Calculated properties

low-density amorphous InGaZnO<sub>4</sub> (4.75 g/cm³), O atom (neighbours Ga at 1.84 Å (which has 3 O), In at 2.14 Å (5 O), In at 2.17 Å (5 O); 2.83 Å from the defect) at interstitial H (charge -1; as H on metal; nearest metals Ga at 1.6 Å, Zn at 2.1 Å, Ga at 3.2 Å, Zn at 3.4 Å and In at 3.7 Å)
functional: HSE06 ΔSCF on r²SCAN geometries
remark: not checked against measurements; a learned potential made the glass; usually not the lowest form at this charge; without the cell's charged background, about 0.2 eV higher per unit of positive charge
O 1s core-level binding energy shift relative to the O average in the defect-free film: -0.91 eV